AlIn₄N₃Sb₂ (Imm2) | r²SCAN | density: 6.078 g/cm³ | mean distance to the nearest neighbour: 2.351 Å | lattice constant a: 3.354 Å | lattice constant b: 3.452 Å | lattice constant c: 36.42 Å | mean distance from the N site to its 4 nearest neighbours: 2.118 Å